Calculated properties

Pb4Sn3S7 in Imm2, neutral S-on-Pb antisite (site 3 of 4), 28-atom cell, from the pure elements; AM05 (remark: doubtful: it includes the strain energy of another functional's geometry); formation energy 2.68 eV
orthorhombic BiSb4Sn5 in #69, As-on-Sn substitution (next to 1 Bi and 5 Sb), substituted fraction x = 1/15; LDA; density of states within about 0.4 eV of the Fermi level 0.506 states/eV per atom
cobaltkieserite (CoH2O5S); LDA+U; largest spin moment on one atom 2.660 μB
monoclinic ordered MoS0.5Te1.5 in #12, two-dimensional (2D) nanosheet, 4 layers thick; HSE06; calculated band gap 1.01 eV